We ran HSE06 on P on the N site in wurtzite aluminum nitride (P6_3mc, no. 186) (charge +3, spin 1/2, about C1 symmetry, nucleus: Al with 4 N at 1.87 to 1.91 Å, 4.98 Å from the atom with the most spin) (remark: a lower, rearranged state exists; the sign means little, as η is near 1) and found that its quadrupole coupling eQVzz/h of ²⁷Al is 3.41 MHz and its field-gradient asymmetry η is 0.99.